Task: estimate the PBEsol result for the zinc blende aluminium phosphide(110) surface [F-43m, cubic] (7.7 Å film).
Answer: ionization energy 5.79 eV

Task: estimate the PBEsol result for the boron antimonide(110) surface [F-43m, cubic] (7.5 Å film).
Answer: ionization energy 4.78 eV

Q: What does vdW-DF-cx give for a sheet of SnPtS2Se2 [Pm] (3 layers) (remark: doubtful)?
A: The ionization energy is 6.05 eV.

Task: estimate the LDA result for a sheet of Mo2S3Se [Cm, monoclinic] (1 layer) (remark: doubtful).
Answer: ionization energy 6.25 eV

Q: What does PBEsol give for the Ti3Mg2O8(100) surface [C2/m, monoclinic] (9.7 Å film)?
A: The ionization energy is 6.15 eV.

Q: What does HSE06@PBE give for a neutral Se vacancy defect (Vac_Se) (next to 2 Bi and 4 Sb) in a sheet of BiSb3Se2Te4 (20-atom cell)?
A: The ionization energy is 4.54 eV.

Task: estimate the WC result for the (001) surface of rutile MnF2 [P42/mnm] (5.0 Å film) (remark: not the ground state).
Answer: ionization energy 4.54 eV

Q: What does r2SCAN+D3(BJ) give for a sheet of BiSbSe2Te [R3m, rhombohedral] (2 layers)?
A: The ionization energy is 5.58 eV.